Simulation summary

| Crystal | Case | Method | Remark | Initial-state Ga 1s core-level binding energy shift relative to the Ga average in the defect-free film [eV] | Initial-state gallium 1s core-electron binding energy minus that of the same atom without the defect [eV] |
|---|---|---|---|---|---|
| InGaZnO4 quenched into the amorphous state at 270 K ps⁻¹ | Ga atom (neighbours O at 1.86, 1.92, 1.93 and 2.20 Å; H at 1.59 Å; nearest metal Zn at 2.94 Å; 1.59 Å from the defect) at interstitial H (charge -1; as H on metal; nearest metals Ga at 1.6 Å, Zn at 2.3 Å, Zn at 2.5 Å, In at 3.1 Å and Ga at 3.1 Å) | DFT-r2SCAN | not checked against measurements; a learned potential made the glass; usually not the lowest form at this charge; without the cell's charged background, about 0.2 eV higher per unit of positive charge; with the core hole its sign may differ | -0.15 | -0.42 |